Within PBEsol + Boltzmann transport with a constant mean free path, Ag<sub>2</sub>BaGe<sub>2</sub> (#139) (at the r2SCAN equilibrium geometry) (remark: not checked against measurements) is found to have an orbital contribution to the transverse MR ratio (3-axis avg., B·λ = 100 T·nm) of 0.78 %, an orbital contribution to the transverse MR ratio (3-axis avg., B·λ = 1000 T·nm) of 26 %, an ordinary (orbital) longitudinal magnetoresistance averaged over three axes at a field–mean-free-path product of 100 T nm of 0.33 % and an ordinary (orbital) longitudinal magnetoresistance averaged over three axes at a field–mean-free-path product of 1000 T nm of 10 %.
YPd2Sn (Fm-3m) (r2SCAN structure) was studied in HSE06 + Boltzmann transport with a constant mean free path (remark: not checked against measurements; the lattice has imaginary phonons at 295 K in one or more functionals), where its orbital contribution to the transverse MR ratio (3-axis avg., B·λ = 100 T·nm) equals 1.3 %, its orbital contribution to the transverse MR ratio (3-axis avg., B·λ = 1000 T·nm) equals 36 %, its ordinary (orbital) longitudinal magnetoresistance averaged over three axes at a field–mean-free-path product of 100 T nm equals 0.96 % and its ordinary (orbital) longitudinal magnetoresistance averaged over three axes at a field–mean-free-path product of 1000 T nm equals 24 %.
Within HSE06 + Boltzmann transport with a constant mean free path, Ga<sub>5</sub>Pd<sub>13</sub> (#12) (r2SCAN-relaxed structure, b < c < a) (remark: not checked against measurements) is found to have an orbital contribution to the transverse MR ratio (3-axis avg., B·λ = 100 T·nm) of 4.0 %, an orbital contribution to the transverse MR ratio (3-axis avg., B·λ = 1000 T·nm) of 80 %, an ordinary (orbital) longitudinal magnetoresistance averaged over three axes at a field–mean-free-path product of 100 T nm of 2.1 % and an ordinary (orbital) longitudinal magnetoresistance averaged over three axes at a field–mean-free-path product of 1000 T nm of 32 %.
CrB-type yttrium monosilicide (geometry optimized at the r²SCAN level, axis convention c < a < b) was studied in r2SCAN+SOC + Boltzmann transport with a constant mean free path (remark: not checked against measurements), where its orbital contribution to the transverse MR ratio (3-axis avg., B·λ = 100 T·nm) equals 0.78 %, its orbital contribution to the transverse MR ratio (3-axis avg., B·λ = 1000 T·nm) equals 29 %, its ordinary (orbital) longitudinal magnetoresistance averaged over three axes at a field–mean-free-path product of 100 T nm equals 0.36 % and its ordinary (orbital) longitudinal magnetoresistance averaged over three axes at a field–mean-free-path product of 1000 T nm equals 17 %.
As<sub>2</sub>Zr<sub>3</sub> (#62) (r2SCAN-relaxed structure, b < c < a) was studied in PBEsol + Boltzmann transport with a constant mean free path (remark: not checked against measurements), where its orbital contribution to the transverse MR ratio (3-axis avg., B·λ = 100 T·nm) equals 5.2 %, its orbital contribution to the transverse MR ratio (3-axis avg., B·λ = 1000 T·nm) equals 100 %, its ordinary (orbital) longitudinal magnetoresistance averaged over three axes at a field–mean-free-path product of 100 T nm equals 2.3 % and its ordinary (orbital) longitudinal magnetoresistance averaged over three axes at a field–mean-free-path product of 1000 T nm equals 31 %.
CdPd3O4 (Pm-3n) (r2SCAN structure) was studied in PBEsol + Boltzmann transport with a constant mean free path (remark: not checked against measurements; it has a gap, or nearly one, in some functional, so may be no metal), where its orbital contribution to the transverse MR ratio (3-axis avg., B·λ = 100 T·nm) equals 4.1 %, its orbital contribution to the transverse MR ratio (3-axis avg., B·λ = 1000 T·nm) equals 140 %, its ordinary (orbital) longitudinal magnetoresistance averaged over three axes at a field–mean-free-path product of 100 T nm equals 1.5 % and its ordinary (orbital) longitudinal magnetoresistance averaged over three axes at a field–mean-free-path product of 1000 T nm equals 24 %.
Ba<sub>2</sub>NaO (#67) (r²SCAN meta-GGA geometry, axes labelled b, c, a from longest to shortest) was studied in r2SCAN + Boltzmann transport with a constant mean free path (remark: not checked against measurements; without dispersion, so weakly bound layers or chains may lie too far apart), where its orbital contribution to the transverse MR ratio (3-axis avg., B·λ = 100 T·nm) equals 2.0 %, its orbital contribution to the transverse MR ratio (3-axis avg., B·λ = 1000 T·nm) equals 47 %, its ordinary (orbital) longitudinal magnetoresistance averaged over three axes at a field–mean-free-path product of 100 T nm equals 0.89 % and its ordinary (orbital) longitudinal magnetoresistance averaged over three axes at a field–mean-free-path product of 1000 T nm equals 18 %.
Within r2SCAN + Boltzmann transport with a constant mean free path, Pd<sub>2</sub>SiY (#62) (r2SCAN-optimized geometry, lattice parameters a > b > c) (remark: not checked against measurements) is found to have an orbital contribution to the transverse MR ratio (3-axis avg., B·λ = 100 T·nm) of 2.4 %, an orbital contribution to the transverse MR ratio (3-axis avg., B·λ = 1000 T·nm) of 64 %, an ordinary (orbital) longitudinal magnetoresistance averaged over three axes at a field–mean-free-path product of 100 T nm of 1.0 % and an ordinary (orbital) longitudinal magnetoresistance averaged over three axes at a field–mean-free-path product of 1000 T nm of 17 %.
Within HSE06 + Boltzmann transport with a constant mean free path, ReSiTa (#189) (at the r2SCAN equilibrium geometry) (remark: not checked against measurements) is found to have an orbital contribution to the transverse MR ratio (3-axis avg., B·λ = 100 T·nm) of 2.0 %, an orbital contribution to the transverse MR ratio (3-axis avg., B·λ = 1000 T·nm) of 43 %, an ordinary (orbital) longitudinal magnetoresistance averaged over three axes at a field–mean-free-path product of 100 T nm of 0.82 % and an ordinary (orbital) longitudinal magnetoresistance averaged over three axes at a field–mean-free-path product of 1000 T nm of 13 %.
Within r2SCAN+SOC + Boltzmann transport with a constant mean free path, AlPt<sub>2</sub> (#62) (structure optimized with r2SCAN, axes chosen so that c > a > b) (remark: not checked against measurements) is found to have an orbital contribution to the transverse MR ratio (3-axis avg., B·λ = 100 T·nm) of 2.0 %, an orbital contribution to the transverse MR ratio (3-axis avg., B·λ = 1000 T·nm) of 52 %, an ordinary (orbital) longitudinal magnetoresistance averaged over three axes at a field–mean-free-path product of 100 T nm of 0.75 % and an ordinary (orbital) longitudinal magnetoresistance averaged over three axes at a field–mean-free-path product of 1000 T nm of 18 %.
Bi<sub>3</sub>CuZr<sub>5</sub> (#193) (at the r2SCAN equilibrium geometry) was studied in HSE06 + Boltzmann transport with a constant mean free path (remark: not checked against measurements), where its orbital contribution to the transverse MR ratio (3-axis avg., B·λ = 100 T·nm) equals 3.1 %, its orbital contribution to the transverse MR ratio (3-axis avg., B·λ = 1000 T·nm) equals 60 %, its ordinary (orbital) longitudinal magnetoresistance averaged over three axes at a field–mean-free-path product of 100 T nm equals 1.5 % and its ordinary (orbital) longitudinal magnetoresistance averaged over three axes at a field–mean-free-path product of 1000 T nm equals 21 %.
Within PBEsol + Boltzmann transport with a constant mean free path, La7Rh3 (P63mc) (r2SCAN structure) (remark: not checked against measurements) is found to have an orbital contribution to the transverse MR ratio (3-axis avg., B·λ = 100 T·nm) of 6.7 %, an orbital contribution to the transverse MR ratio (3-axis avg., B·λ = 1000 T·nm) of 140 %, an ordinary (orbital) longitudinal magnetoresistance averaged over three axes at a field–mean-free-path product of 100 T nm of 2.6 % and an ordinary (orbital) longitudinal magnetoresistance averaged over three axes at a field–mean-free-path product of 1000 T nm of 35 %.
Ni<sub>3</sub>Sn<sub>4</sub> (#12) (r2SCAN-relaxed structure, b < c < a) was studied in r2SCAN+SOC + Boltzmann transport with a constant mean free path (remark: not checked against measurements), where its orbital contribution to the transverse MR ratio (3-axis avg., B·λ = 100 T·nm) equals 1.4 %, its orbital contribution to the transverse MR ratio (3-axis avg., B·λ = 1000 T·nm) equals 43 %, its ordinary (orbital) longitudinal magnetoresistance averaged over three axes at a field–mean-free-path product of 100 T nm equals 0.72 % and its ordinary (orbital) longitudinal magnetoresistance averaged over three axes at a field–mean-free-path product of 1000 T nm equals 22 %.
MoPt<sub>2</sub> (#71) (structure optimized with r2SCAN, axes chosen so that c > b > a) was studied in PBEsol + Boltzmann transport with a constant mean free path (remark: not checked against measurements; the lattice has imaginary phonons at 295 K in one or more functionals), where its orbital contribution to the transverse MR ratio (3-axis avg., B·λ = 100 T·nm) equals 0.87 %, its orbital contribution to the transverse MR ratio (3-axis avg., B·λ = 1000 T·nm) equals 28 %, its ordinary (orbital) longitudinal magnetoresistance averaged over three axes at a field–mean-free-path product of 100 T nm equals 0.41 % and its ordinary (orbital) longitudinal magnetoresistance averaged over three axes at a field–mean-free-path product of 1000 T nm equals 14 %.
Within HSE06 + Boltzmann transport with a constant mean free path, Au<sub>2</sub>Y (#139) (at the r2SCAN equilibrium geometry) (remark: not checked against measurements) is found to have an orbital contribution to the transverse MR ratio (3-axis avg., B·λ = 100 T·nm) of 0.43 %, an orbital contribution to the transverse MR ratio (3-axis avg., B·λ = 1000 T·nm) of 20 %, an ordinary (orbital) longitudinal magnetoresistance averaged over three axes at a field–mean-free-path product of 100 T nm of 0.24 % and an ordinary (orbital) longitudinal magnetoresistance averaged over three axes at a field–mean-free-path product of 1000 T nm of 11 %.
ScSn<sub>2</sub> (#141) (at the r2SCAN equilibrium geometry) was studied in HSE06 + Boltzmann transport with a constant mean free path (remark: not checked against measurements), where its orbital contribution to the transverse MR ratio (3-axis avg., B·λ = 100 T·nm) equals 4.3 %, its orbital contribution to the transverse MR ratio (3-axis avg., B·λ = 1000 T·nm) equals 93 %, its ordinary (orbital) longitudinal magnetoresistance averaged over three axes at a field–mean-free-path product of 100 T nm equals 1.8 % and its ordinary (orbital) longitudinal magnetoresistance averaged over three axes at a field–mean-free-path product of 1000 T nm equals 25 %.
Within PBEsol + Boltzmann transport with a constant mean free path, ClHLu (#166) (at the r2SCAN equilibrium geometry) (remark: not checked against measurements; without dispersion, so weakly bound layers or chains may lie too far apart) is found to have an orbital contribution to the transverse MR ratio (3-axis avg., B·λ = 100 T·nm) of 0.80 %, an orbital contribution to the transverse MR ratio (3-axis avg., B·λ = 1000 T·nm) of 55 %, an ordinary (orbital) longitudinal magnetoresistance averaged over three axes at a field–mean-free-path product of 100 T nm of 0.12 % and an ordinary (orbital) longitudinal magnetoresistance averaged over three axes at a field–mean-free-path product of 1000 T nm of 2.1 %.
Within LAK + Boltzmann transport with a constant mean free path, Ga<sub>2</sub>Mg (#55) (geometry optimized at the r²SCAN level, axis convention c < a < b) (remark: not checked against measurements) is found to have an orbital contribution to the transverse MR ratio (3-axis avg., B·λ = 100 T·nm) of 3.4 %, an orbital contribution to the transverse MR ratio (3-axis avg., B·λ = 1000 T·nm) of 68 %, an ordinary (orbital) longitudinal magnetoresistance averaged over three axes at a field–mean-free-path product of 100 T nm of 1.4 % and an ordinary (orbital) longitudinal magnetoresistance averaged over three axes at a field–mean-free-path product of 1000 T nm of 19 %.
Cu<sub>2</sub>O<sub>5</sub>Sr<sub>2</sub> (#55) (geometry optimized at the r²SCAN level, axis convention c < a < b) was studied in PBEsol + Boltzmann transport with a constant mean free path (remark: not checked against measurements; it has a gap, or nearly one, in some functional, so may be no metal), where its orbital contribution to the transverse MR ratio (3-axis avg., B·λ = 100 T·nm) equals 0.81 %, its orbital contribution to the transverse MR ratio (3-axis avg., B·λ = 1000 T·nm) equals 37 %, its ordinary (orbital) longitudinal magnetoresistance averaged over three axes at a field–mean-free-path product of 100 T nm equals 0.25 % and its ordinary (orbital) longitudinal magnetoresistance averaged over three axes at a field–mean-free-path product of 1000 T nm equals 6.1 %.
BrMo<sub>3</sub>S<sub>3</sub> (#148) (at the r2SCAN equilibrium geometry) was studied in HSE06 + Boltzmann transport with a constant mean free path (remark: not checked against measurements), where its orbital contribution to the transverse MR ratio (3-axis avg., B·λ = 100 T·nm) equals 1.2 %, its orbital contribution to the transverse MR ratio (3-axis avg., B·λ = 1000 T·nm) equals 35 %, its ordinary (orbital) longitudinal magnetoresistance averaged over three axes at a field–mean-free-path product of 100 T nm equals 0.91 % and its ordinary (orbital) longitudinal magnetoresistance averaged over three axes at a field–mean-free-path product of 1000 T nm equals 20 %.
Within r2SCAN + Boltzmann transport with a constant mean free path, Ni8Bi8SI (P4) (r2SCAN structure) (remark: not checked against measurements) is found to have an orbital contribution to the transverse MR ratio (3-axis avg., B·λ = 100 T·nm) of 2.4 %, an orbital contribution to the transverse MR ratio (3-axis avg., B·λ = 1000 T·nm) of 70 %, an ordinary (orbital) longitudinal magnetoresistance averaged over three axes at a field–mean-free-path product of 100 T nm of 0.98 % and an ordinary (orbital) longitudinal magnetoresistance averaged over three axes at a field–mean-free-path product of 1000 T nm of 18 %.
Within LAK + Boltzmann transport with a constant mean free path, polarite (BiPd) (structure optimized with r2SCAN, axes chosen so that c > a > b) (remark: not checked against measurements) is found to have an orbital contribution to the transverse MR ratio (3-axis avg., B·λ = 100 T·nm) of 2.7 %, an orbital contribution to the transverse MR ratio (3-axis avg., B·λ = 1000 T·nm) of 53 %, an ordinary (orbital) longitudinal magnetoresistance averaged over three axes at a field–mean-free-path product of 100 T nm of 1.1 % and an ordinary (orbital) longitudinal magnetoresistance averaged over three axes at a field–mean-free-path product of 1000 T nm of 16 %.
CdCu<sub>2</sub>Zr (#225) (at the r2SCAN equilibrium geometry) was studied in HSE06 + Boltzmann transport with a constant mean free path (remark: not checked against measurements), where its orbital contribution to the transverse MR ratio (3-axis avg., B·λ = 100 T·nm) equals 1.1 %, its orbital contribution to the transverse MR ratio (3-axis avg., B·λ = 1000 T·nm) equals 53 %, its ordinary (orbital) longitudinal magnetoresistance averaged over three axes at a field–mean-free-path product of 100 T nm equals 0.22 % and its ordinary (orbital) longitudinal magnetoresistance averaged over three axes at a field–mean-free-path product of 1000 T nm equals 4.3 %.
Within LAK + Boltzmann transport with a constant mean free path, NaCl-type lanthanum monobismuthide (at the r2SCAN equilibrium geometry) (remark: not checked against measurements; without dispersion, so weakly bound layers or chains may lie too far apart; its Fermi surface is small, so slight doping could change this greatly) is found to have an orbital contribution to the transverse MR ratio (3-axis avg., B·λ = 100 T·nm) of 4.8 %, an orbital contribution to the transverse MR ratio (3-axis avg., B·λ = 1000 T·nm) of 180 %, an ordinary (orbital) longitudinal magnetoresistance averaged over three axes at a field–mean-free-path product of 100 T nm of 0.47 % and an ordinary (orbital) longitudinal magnetoresistance averaged over three axes at a field–mean-free-path product of 1000 T nm of 3.0 %.
BaGe<sub>2</sub>Rh<sub>2</sub> (#139) (at the r2SCAN equilibrium geometry) was studied in PBEsol + Boltzmann transport with a constant mean free path (remark: not checked against measurements), where its orbital contribution to the transverse MR ratio (3-axis avg., B·λ = 100 T·nm) equals 0.80 %, its orbital contribution to the transverse MR ratio (3-axis avg., B·λ = 1000 T·nm) equals 21 %, its ordinary (orbital) longitudinal magnetoresistance averaged over three axes at a field–mean-free-path product of 100 T nm equals 0.24 % and its ordinary (orbital) longitudinal magnetoresistance averaged over three axes at a field–mean-free-path product of 1000 T nm equals 6.2 %.
GePdY (#44) (r²SCAN meta-GGA geometry, axes labelled b, c, a from longest to shortest) was studied in LAK + Boltzmann transport with a constant mean free path (remark: not checked against measurements), where its orbital contribution to the transverse MR ratio (3-axis avg., B·λ = 100 T·nm) equals 3.9 %, its orbital contribution to the transverse MR ratio (3-axis avg., B·λ = 1000 T·nm) equals 96 %, its ordinary (orbital) longitudinal magnetoresistance averaged over three axes at a field–mean-free-path product of 100 T nm equals 1.3 % and its ordinary (orbital) longitudinal magnetoresistance averaged over three axes at a field–mean-free-path product of 1000 T nm equals 19 %.
Within LAK + Boltzmann transport with a constant mean free path, HfOsSi (#189) (at the r2SCAN equilibrium geometry) (remark: not checked against measurements) is found to have an orbital contribution to the transverse MR ratio (3-axis avg., B·λ = 100 T·nm) of 1.5 %, an orbital contribution to the transverse MR ratio (3-axis avg., B·λ = 1000 T·nm) of 52 %, an ordinary (orbital) longitudinal magnetoresistance averaged over three axes at a field–mean-free-path product of 100 T nm of 0.72 % and an ordinary (orbital) longitudinal magnetoresistance averaged over three axes at a field–mean-free-path product of 1000 T nm of 13 %.
Pd<sub>5</sub>Sr (#191) (at the r2SCAN equilibrium geometry) was studied in LAK + Boltzmann transport with a constant mean free path (remark: not checked against measurements), where its orbital contribution to the transverse MR ratio (3-axis avg., B·λ = 100 T·nm) equals 2.2 %, its orbital contribution to the transverse MR ratio (3-axis avg., B·λ = 1000 T·nm) equals 44 %, its ordinary (orbital) longitudinal magnetoresistance averaged over three axes at a field–mean-free-path product of 100 T nm equals 1.1 % and its ordinary (orbital) longitudinal magnetoresistance averaged over three axes at a field–mean-free-path product of 1000 T nm equals 18 %.
LaRhGe2 (Cmcm) (r2SCAN structure, axes c < a < b) was studied in HSE06 + Boltzmann transport with a constant mean free path (remark: not checked against measurements), where its orbital contribution to the transverse MR ratio (3-axis avg., B·λ = 100 T·nm) equals 2.0 %, its orbital contribution to the transverse MR ratio (3-axis avg., B·λ = 1000 T·nm) equals 43 %, its ordinary (orbital) longitudinal magnetoresistance averaged over three axes at a field–mean-free-path product of 100 T nm equals 0.85 % and its ordinary (orbital) longitudinal magnetoresistance averaged over three axes at a field–mean-free-path product of 1000 T nm equals 20 %.
Within PBEsol + Boltzmann transport with a constant mean free path, LaRh<sub>3</sub> (#194) (at the r2SCAN equilibrium geometry) (remark: not checked against measurements) is found to have an orbital contribution to the transverse MR ratio (3-axis avg., B·λ = 100 T·nm) of 5.2 %, an orbital contribution to the transverse MR ratio (3-axis avg., B·λ = 1000 T·nm) of 84 %, an ordinary (orbital) longitudinal magnetoresistance averaged over three axes at a field–mean-free-path product of 100 T nm of 2.2 % and an ordinary (orbital) longitudinal magnetoresistance averaged over three axes at a field–mean-free-path product of 1000 T nm of 21 %.
CaZn2Si2 (I4/mmm) (r2SCAN structure) was studied in HSE06 + Boltzmann transport with a constant mean free path (remark: not checked against measurements), where its orbital contribution to the transverse MR ratio (3-axis avg., B·λ = 100 T·nm) equals 3.3 %, its orbital contribution to the transverse MR ratio (3-axis avg., B·λ = 1000 T·nm) equals 77 %, its ordinary (orbital) longitudinal magnetoresistance averaged over three axes at a field–mean-free-path product of 100 T nm equals 1.7 % and its ordinary (orbital) longitudinal magnetoresistance averaged over three axes at a field–mean-free-path product of 1000 T nm equals 23 %.
ZrRu3C (Pm-3m) (r2SCAN structure) was studied in r2SCAN+SOC + Boltzmann transport with a constant mean free path (remark: not checked against measurements), where its orbital contribution to the transverse MR ratio (3-axis avg., B·λ = 100 T·nm) equals 0.37 %, its orbital contribution to the transverse MR ratio (3-axis avg., B·λ = 1000 T·nm) equals 24 %, its ordinary (orbital) longitudinal magnetoresistance averaged over three axes at a field–mean-free-path product of 100 T nm equals 0.027 % and its ordinary (orbital) longitudinal magnetoresistance averaged over three axes at a field–mean-free-path product of 1000 T nm equals 0.88 %.